Simulation summary

Calculations on a (001) film of CoNi2 (about 12 Å thick ({111} on the underlying cubic axes), with Fe for the outermost Ni) with HSE06 hybrid DFT yield a computed VBM–CBM gap of 0.00 eV. With r²SCAN+rVV10, we obtain for a neutral O interstitial defect (O_{i}) in monoclinic Zn3Cd2MgSe6 in No. 8 (36-site supercell) a computed widest band gap in the vicinity of the Fermi level of 1.601 eV and a computed energy of the lowest unoccupied state relative to the highest occupied state of 1.601 eV. Calculations on P substituting for O (site 1 of 2) in CdBi2PbO6 in R3 (1 in 24) with r2SCAN meta-GGA yield a net magnetic moment of the simulation cell (spin only) of 1 μB and a maximum local spin moment of 0.335 μB. With r2SCAN meta-GGA, we obtain for tetragonal Al8Ag(100) surface in No. 139 (12.8 Å thin film) a work function of 4.22 eV. With r2SCAN meta-GGA, we obtain for cubic Nb3S in No. 223 a lattice parameter a of 5.055 Å, a ρ of 7.988 g/cc, an average nearest-neighbor distance ⟨d_NN⟩ of 2.602 Å and an average distance from S to its 12 nearest neighbors of 2.826 Å. Calculations on trigonal TlPbCsBr6(11-20) surface in No. 149 (15.1 Å thin film) with r²SCAN+rVV10 yield a valence band maximum below the vacuum level of 6.92 eV. Calculations on rhombohedral Sn4AuCo2(0001) surface in No. 166 (9.0 Å thin film) with GGA-PBEsol yield a computed VBM–CBM gap of 0.00 eV. With GGA-PBEsol, we obtain for Mn incorporated on the P sublattice (MnP) in orthorhombic Mg2PN3 in No. 36 (1 out of 6) a net magnetic moment of the simulation cell (spin only) of 2 μB and a maximum local spin moment of 1.664 μB. With HISS, we obtain for tetragonal ordered Mg0.2Hg0.4Zn0.4Se(100) surface in No. 119 (8.3 Å thin film) a computed VBM–CBM gap of 2.30 eV. With CAM-B3LYP, we obtain for Si incorporated on the Al sublattice (SiAl) (site 4 of 4) in rhombohedral ordered Ga0.5Al0.5P0.875As0.125 in No. 160 (1 out of 12) (remark: doubtful) a net magnetic moment of the simulation cell (spin only) of 0.500 μB and a maximum local spin moment of 0.043 μB. With mBEEF, we obtain for a neutral vacant Ta site (VTa) in tetragonal tantalum mononitride (TaN) in No. 109 (36-site supercell) a computed energy of the lowest unoccupied state relative to the highest occupied state of 0.000 eV. Calculations on cubic AlCuIrNb(110) surface in No. 216 (8.7 Å thin film) with PET-OMat-S+D3(BJ) (machine-learned potential) yield a surface energy σ of 2.49 J/m2. Calculations on a neutral Na antisite on the Bi site (NaBi) in monoclinic BiAcNa2Se4 in No. 10 (32-site supercell) with GGA-PBEsol (remark: doubtful) yield a net magnetic moment of the simulation cell (spin only) of 0.236 μB and a maximum local spin moment of 0.031 μB. With HISS, we obtain for monoclinic NbRhO4(010) surface in No. 13 (17.1 Å thin film) (remark: doubtful: it includes the strain energy of another functional's geometry) a surface energy σ of 1.66 J/m2. With r²SCAN+rVV10, we obtain for a neutral La vacancy in Cs2LaLuS4 in P-3m1 (32-atom cell) a net magnetic moment of the simulation cell (spin only) of 3 μB and a maximum local spin moment of 0.441 μB. Calculations on orthorhombic ordered Zr0.4Ti0.6N(010) surface in No. 71 (4.4 Å thin film) with HSE06 hybrid DFT yield a computed VBM–CBM gap of 0.00 eV. With GGA-PBEsol, we obtain for a neutral Tl self-interstitial (Tl_{i}) in orthorhombic TlAgS in No. 62 (24-atom supercell, elemental reference states) a defect formation enthalpy ΔH_f of 1.27 eV. With r²SCAN+rVV10, we obtain for orthorhombic lithium iron silicate (Li2FeSiO4) in No. 31 a maximum local spin moment of 3.395 μB. With HSE06 hybrid DFT, we obtain for tetragonal Ni4ZrHf2Sb4 in No. 121 a computed widest band gap in the vicinity of the Fermi level of 0.872 eV and a computed energy of the lowest unoccupied state relative to the highest occupied state of 0.872 eV. With GGA-PBEsol, we obtain for orthorhombic FeCu2GeSe4 in No. 42 a density of electronic states g(E) within roughly 0.4 eV on either side of the Fermi level of 0.389 states/eV per atom and a maximum local spin moment of 2.967 μB. With vdW-DF2, we obtain for cubic InHf6Sb in No. 200 a density of electronic states g(E) within roughly 0.4 eV on either side of the Fermi level of 1.178 states/eV per atom. With GGA-PBEsol, we obtain for rhombohedral BiLi2RbCl6(11-20) surface in No. 148 (13.1 Å thin film) an average nearest-neighbor distance ⟨d_NN⟩ of 2.555 Å and a closest atom–atom distance of 2.289 Å. Calculations on triclinic ordered Cd0.5Hg0.5Se0.75Te0.25 in No. 1 with vdW-DF3-opt2 yield a computed energy of the lowest unoccupied state relative to the highest occupied state of 0.000 eV. With r2SCAN meta-GGA, we obtain for W incorporated on the Ta sublattice (WTa) in trigonal Al3Ru6Ta2Ti in No. 164 (12.5% W doping) a lattice parameter a of 4.324 Å, a lattice parameter c of 10.58 Å, an average distance from the dopant site to its 8 nearest neighbors of 2.620 Å and an atomic volume change ΔΩ/Ω_0 of -0.231 %.